Simulation summary

V4Mo2MnFe (space group Pmm2)
functional: PBEsol+SOC
remark: doubtful: it includes the strain energy of another functional's geometry
enthalpy of mixing ΔH_mix from the Pmma end members V2MoMn and V2MoFe: -17.20 meV per atom